Calculated properties

## LaSn2BiO6 in R-3
r²SCAN results
mean electron effective mass: 0.84 m_e

## trigonal ZnMg₅Se₄Te₂ in P3m1
EV93 results
mean electron effective mass: 0.25 m_e

## Na4AuI5 in R-3m
r²SCAN results
mean electron effective mass: 0.74 m_e

## tetragonal AgAlSiTe₄ in I4̄, +2.4% uniaxial deformation along [001]
GGA-PBEsol results
mean electron effective mass: 0.40 m_e